Computed values

GaVO4 (space group #216)
functional: HSE
remark: without LO-TO splitting
top zone-centre optical mode: 1069 1/cm

IrAgCuGa (space group #216)
functional: HSE
remark: without LO-TO splitting
top zone-centre optical mode: 193 1/cm

CrCoNi2 (space group #123)
functional: r²SCAN
remark: without LO-TO splitting
top zone-centre optical mode: 307 1/cm

Pd3Si2 (space group #166), -2.4% biaxial strain in the (0001) plane
functional: GGA-PBEsol
remark: without LO-TO splitting
top zone-centre optical mode: 397 1/cm

IrCd2 (space group #225), on the lattice of IrIn2
functional: HSE
calculated band-gap energy: 0.00 eV

Ca3ZnAl3Ga2 (space group P-62m)
functional: SevenNet-0 (machine-learned potential)
lowest optical phonon frequency at Γ (imaginary shown as negative): 90.79 1/cm

La6As3P (space group #8), +1% uniaxial strain along [100]
functional: r²SCAN
remark: without LO-TO splitting
top zone-centre optical mode: 246 1/cm

La2InGe (space group #225)
functional: SevenNet-0 (machine-learned potential)
remark: doubtful: the cell is unstable against strain in DFT
c11: 45.87 GPa
c12: 46.15 GPa
c44: 3.48 GPa

wurtzite AlN, -1.2% biaxial strain in the (10-10) plane
functional: r²SCAN
calculated band-gap energy: 5.03 eV
lab value: unstrained AlN (2H, P63mc): band gap 6.2 eV (300 K)

K2NaH2F (space group Cm), -2.4% biaxial strain in the (001) plane
functional: PET-MAD-S 1.6 (machine-learned potential)
E_strain: 3.551 meV/atom
average of the two in-plane principal stresses (tension taken as positive): -1.295 GPa

CsSc2F7 (space group Cmmm)
functional: SevenNet-0 (machine-learned potential)
atomic volume: 15.5 Å³/atom

Sc2InN3 (space group #63)
functional: HSE
calculated lowest direct band-gap energy E_dir: 2.045 eV

Li5AgIn2Al4Se12 (space group I-4)
functional: MACE-MPA-0 (machine-learned potential)
atomic volume: 25.1 Å³/atom

MoSn2Se6 (space group #12)
functional: HISS
magnetization M: 0.22 Bohr magnetons per atom

LaTiBiO6 (space group P312), on the lattice of LaZrBiO6
functional: SevenNet-l3i5 (machine-learned potential)
remark: without LO-TO splitting
top zone-centre optical mode: 573 1/cm

In4N3P (space group #156)
functional: r²SCAN
mean density of states in a window of roughly ±0.2 eV centred on EF: 0.076 states/eV per atom